Computed values

Q: What does harmonic transition-state theory on rev-vdW-DF2 give for the reaction CCHC(C)CHC* → CCHCCHC* + C* on Ru(10-11) (remark: this method missed its lab check on barriers)?
A: The log10 of the forward rate constant in s⁻¹ (200 °C) is -3.4, the log10 of the forward rate constant in s⁻¹ (300 °C) is -0.4, the log10 of the forward rate constant in s⁻¹ (400 °C) is 1.7 and the log10 of the backward rate constant in s⁻¹ (300 °C, per site at unit coverages) is -2.5.

Q: What does harmonic transition-state theory on r²SCAN+rVV10//rev-vdW-DF2 give for the reaction BI3* → BI2* + I* on Mo(110) precovered with 23.2 B per nm² (1.12 nm² cell) (remark: the same calculation in rev-vdW-DF2 missed its lab check on clean surfaces' barriers; an adsorbed state may be short-lived)?
A: The log10 of the forward rate constant in s⁻¹ (200 °C) is 11.5, the log10 of the forward rate constant in s⁻¹ (300 °C) is 11.7 and the log10 of the forward rate constant in s⁻¹ (400 °C) is 11.8.